{"compound": "SnNiSc", "space_group": "P-62m, hexagonal", "method": "r2SCAN meta-GGA", "bulk modulus [GPa]": 115}
{"compound": "AlGaCaS₄", "space_group": "Cmcm, orthorhombic", "method": "r2SCAN meta-GGA", "bulk modulus [GPa]": 60}
{"compound": "CuNiLa₂Ge₄", "space_group": "Amm2, orthorhombic", "method": "r2SCAN meta-GGA", "bulk modulus [GPa]": 95}
{"compound": "NbHf₃C₄", "space_group": "R-3m, rhombohedral", "method": "r2SCAN meta-GGA", "bulk modulus [GPa]": 262}
{"compound": "In₃Ru₂La₂", "space_group": "P-1, triclinic", "method": "r2SCAN meta-GGA", "bulk modulus [GPa]": 79}
{"compound": "Al₄Pt₃NiCa₂", "space_group": "P-4m2, tetragonal", "method": "r2SCAN meta-GGA", "bulk modulus [GPa]": 108}
{"compound": "YCoRu", "space_group": "Imma", "method": "r2SCAN meta-GGA", "bulk modulus [GPa]": 134}
{"compound": "Ga₂Nb₂Hf", "space_group": "P4/mbm, tetragonal", "method": "r2SCAN meta-GGA", "bulk modulus [GPa]": 161}